Simulation summary

compound	symmetry	system	theory	remark	result
AgNO₃	R3̄c	-	DFT (LDA)	-	electron effective mass 1.81 m_e
AuGaSe₂	C2/m	-	PET-MAD-S 1.6 (machine-learned potential)	doubtful: it relaxed to a cell whose proportions differ from the given one's by over 8%	formation energy -0.2 eV/atom
CoO	R3m	-3% biaxial strain in (0001), no Poisson relaxation	DFT-PBEsol	-	mean in-plane stress, positive in tension -11.29 GPa
AgMn₄O₈	R3̄m	-	PET-OMat-S (machine-learned potential)	without LO-TO splitting	highest zone-center phonon 566 cm-1